DFT results

an O vacancy defect near the polar-face SiO$_2$/4H-SiC interface, model no. 3 (3.2 Å into a-SiO$_2$ from interface 1, SiO$_2$/4H-SiC(0001) (Si face), 2 Si neighbors) was studied in HISS (remark: one site in one model; the same calculation in HSE06 missed its lab check), where its trap energy E$_T$ − E$_V$ for the +2/0 transition, with E$_V$ of 4H-SiC equals 0.34 eV. Within LAK on r2SCAN geometries, an O atom (bonded to 2 In and 2 Zn; 2.58 Å from the defect) at an O vacancy (charge +2; the missing O was bonded to 3 In and 1 Zn; nearest metals In at 2.0 Å, Zn at 2.2 Å, In at 2.4 Å, In at 2.5 Å and In at 3.5 Å) in a-InZnO (In:Zn = 1:1) (remark: such values missed their lab check; a learned potential made the glass) is found to have a ¹⁷O quadrupolar coupling constant C_Q of 2.54 MHz. Within HSE06-D3(BJ)//r2SCAN+rVV10 with a ωB97M-V cluster correction, the etch step (*Si)2SnF2 → the surface without it + SnF2(g) (SnF2 leaving; once the site has reacted with 1 F2; Sn in place of the reacting Si atom) on (2×1)-reconstructed Si(100) surface with each dimer atom capped by a single F (periodic slab with a lateral area of 1.18 nm²) (remark: not checked against measurements; the product is barely a minimum) is found to have a ΔE$_{rxn}$ to the adsorbed (pre-desorption) products of 1.35 eV. Within HSE06, Al on Zn's site next to N on O's site in wurtzite ZnO (P63mc) (in its lowest form at each charge) (remark: the pair may not be bound; not checked against measurements) is found to have a charge-state +1 relaxation volume, Fermi level pinned to the valence band edge of -0.7 Å³, a relaxation volume in charge state +1 with the Fermi level at the conduction band minimum of 1.9 Å³, a formation energy shift per percent of tensile biaxial (001) strain, q = +1, at E$_F$ = E$_V$ of -46 meV/% and a strain coefficient of the formation energy for uniaxial stress along [100], tension positive, charge state q = +1, E$_F$ = VBM of -13 meV/%. An O atom (bonded to 4 Zn; 3.31 Å from the defect) at an O vacancy (charge 0; the missing O was bonded to 1 In and 3 Zn; nearest metals In at 2.1 Å, Zn at 2.2 Å, Zn at 2.5 Å, Zn at 2.7 Å and Zn at 3.1 Å) in a-InZnO (In:Zn = 1:5) was studied in r²SCAN (remark: not checked against measurements; a learned potential made the glass; it may ionize in a larger cell; with the core hole its sign may differ), where its O 1s XPS binding energy shift (initial-state approximation) referenced to the mean of all O sites in the defect-free film equals 0.81 eV and its O 1s binding energy shift in the initial-state approximation, relative to the same atom without the defect equals 0.27 eV. Within LAK + Landauer transport, Mg substituting for Ru at the Σ3 (111)[1$\bar{1}$0] symmetric tilt grain boundary in CsCl-type RuAl (6.49 solutes per nm² of boundary) (remark: the same calculation in r2SCAN missed its lab check on pure metals' clean boundaries; the solute changed the boundary's structure; may not be converged) is found to have an increase in resistance-area product over the clean boundary of 1.86 fΩ m², a RA of 3.39 fΩ m², an average electron reflection coefficient of 82.4 % and an area-normalised Landauer conductance, G/A of 0.2434 ×10¹⁵ S/m². An O atom (neighbours Zn at 1.86 Å (which has 2 O), Zn at 1.90 Å (4 O), Zn at 2.05 Å (4 O), Zn at 2.10 Å (4 O); 2.67 Å from the defect) at an O vacancy (charge 0; the missing O was bonded to 1 Ga and 3 Zn; nearest metals Zn at 1.4 Å, Ga at 1.7 Å, Zn at 2.5 Å, Zn at 2.7 Å and Zn at 2.8 Å) in amorphous Ga-Zn oxide (Ga:Zn = 1:2) was studied in LAK with a full core hole on r2SCAN geometries (remark: such values missed their lab check; a learned potential made the glass), where its O K-edge XAS onset shift vs. the same atom in the defect-free structure equals -0.05 eV and its shift of the intensity-weighted mean energy of the O K-edge absorption vs. the same atom with the defect absent equals -0.15 eV. Within r2SCAN+rVV10//rev-vdW-DF2, the reaction CH3CH2OH* → CH3CH2O* + H* on Mo(110) precovered with 2.3 (EtCp) per nm² (1.75 nm² cell) (remark: the same calculation in rev-vdW-DF2 missed its lab check on clean surfaces' barriers) is found to have a forward barrier E$_a$,fwd, referenced to the adsorbed reactant of 0.17 eV and an activation energy of the reverse reaction from the separately adsorbed products of 2.11 eV. Within RPBE//rev-vdW-DF2, HCO adsorbate on D0₂₃-type ZrAl$_3$(110), Al termination (remark: the same calculation in rev-vdW-DF2 missed its lab check) is found to have a formation energy E$_f$ with respect to gaseous CH$_4$, H$_2$O and H$_2$ of 1.86 eV. the product complex of the gas-phase ligand exchange W((CH3)3CN)2(N(CH3)2)2 + Si2H6 → WH((CH3)3CN)2(N(CH3)2) + CH3N(CH3)SiH2SiH3 (2S+1 = 1) was studied in ωB97X-D3(BJ), where its ΔS(298 K, 1 bar) relative to separated reactants equals -208.6 J/(mol K) and its Σq_Hirshfeld (atoms of reactant 1) equals 0.02 e. The Ta-O pair (Ta on Ru's site and interstitial O) in Ru (P6$_3$/mmc) (supercell of 96 sites, pair distance 3.13 Å, 2 shared host neighbours, O with 4 neighbouring Ru) was studied in PBEsol on rescaled r2SCAN geometries (remark: not checked against measurements; may not be converged with the k-mesh), where its binding energy of the complex (positive if association is favoured) equals 0.004 eV. amorphous Al$_3$O$_3$N with one added Co atom (net charge 0, mean of the cells) was studied in DD-PBE0 on r2SCAN geometries (remark: not checked against measurements; a learned potential made the glass; a lower path may be missing; charge or spin leaves the guest in some cells; an electronic state is unsure), where its ΔE‡ for 10 Å migration from the lowest-energy site equals 1.86 eV.